Simulation summary

Formula; Case; Theory; Remark; Result
Zn on Si's site near the interface of amorphous SiO2 on amorphous InGaZnO4 (model 2); within a-SiO2, 5.7 Å beyond interface 2, first shell of 4 O; hybrid DFT (HSE06); one site in one model; "spin-only total magnetic moment of the supercell, charge state -2 0.00 Bohr magnetons; closest-neighbor bond length of the Zn atom, to O, charge state -2 1.911 Å; q_IAO(Zn), charge state -2 1.54 e"
isolated Co(CO)(NO)(py) complex splitting into Co(CO)(NO) and pyridine; py: pyridine; B2GP-PLYP-D3(BJ)//ωB97X-D3(BJ); not checked against measurements; bond cleavage energy at 0 K 0.81 eV
slab of Pca2_1 Hf0.5Zr0.5O2(111) in contact on both sides with the (111) surface of short-circuited platinum electrodes; 6 cation planes thick, ordered alloy, fcc Pt strained to fit the film, abrupt single-domain model, polarization counted from cubic fluorite, with Si in place of all the outermost cations at its top interface, at the top electrode; RPBE on r²SCAN+rVV10 geometries; "the same calculation in r2SCAN+rVV10 missed its lab check; an electrode reconstructed; rough, as the potential in the film isn't linear; includes any change in the interface's bonding"; ferroelectric modulation of the electron barrier height (polarisation away from minus towards the electrode) 1.63 eV
Cu impurity at the Σ9 (114)[1-10] symmetric tilt grain boundary in body-centered cubic W; areal solute density 1/0.85 nm⁻²; DFT (r2SCAN); this method missed its lab check; solute segregation energy to the lowest-energy site from a substitutional site in bulk W (negative if bound) -1.26 eV
reaction Al(acac)Cl* → Al(acac)* + Cl* on Al/Cu-terminated θ-CuAl2(101); acac: acetylacetonate; rev-vdW-DF2; this method puts whole depositions too far uphill; ΔE_rxn (species adsorbed separately) 0.63 eV
amorphous In-Zn-O with In:Zn = 1:2; O atom (neighbours In at 2.12 Å (which has 6 O), In at 2.18 Å (6 O), Zn at 2.20 Å (5 O), In at 2.28 Å (5 O)), melt-quench model no. 6, without defects, 1 eV smearing, energy calibration from the experimental ZnO peak position; LAK with a full core hole on r²SCAN geometries; "not checked against measurements; a learned potential made the glass"; "X-ray absorption cross-section σ at O K-edge peak 1 of 4 0.99 Mb; oxygen K-edge photoabsorption cross section at peak 2 of 4 0.64 Mb; σ_peak (O K-edge XAS, peak 3 of 4) 0.73 Mb; absolute height of the 4th of 4 oxygen K-edge XAS peaks 0.40 Mb"
monolayer Ga2O3 in the α-In2Se3 structure; relaxation started from the polar configuration with the tetrahedral metal site below the octahedral one; r²SCAN+rVV10; not checked against measurements; "height difference h between the uppermost and lowermost atomic planes 4.47 Å; Δz of the middle anion above the metals' average 0.244 Å; 2D electric polarization along the upward surface normal -25.35 pC/m; V(top vacuum) − V(bottom vacuum) -2.863 V"
amorphous indium gallium zinc oxide with an atomic ratio of In:Ga:Zn = 4:1:1; "O atom (bonded to 4 In; 3.53 Å from the defect) at interstitial H (charge +1; as a hydroxyl; nearest metals In at 2.4 Å, In at 2.6 Å, In at 2.7 Å, Ga at 2.8 Å and Ga at 2.8 Å)"; DFT (r2SCAN); "not checked against measurements; a learned potential made the glass; includes a lasting rearrangement of the glass; without the cell's charged background, about 0.2 eV higher per unit of positive charge; with the core hole its sign may differ"; "ΔE_B(O 1s, initial state) with respect to the pristine-film O average -0.56 eV; defect-induced initial-state shift in the O 1s binding energy of the same atom 0.04 eV"